{"compound": "VNiSi", "space_group": "#216", "method": "MACE-MPA-0 (machine-learned potential)", "bulk modulus K [GPa]": 168}